According to DFT-PBEsol, Sc2LuAlO6 in P-6m2 has a harmonic average of the effective mass of holes over crystal directions of 1.143 m_e.
According to r2SCAN+D3(BJ), HgPbF6 in P4/mmm has a density of states within about 0.2 eV of the Fermi energy of 0.125 states/eV per atom.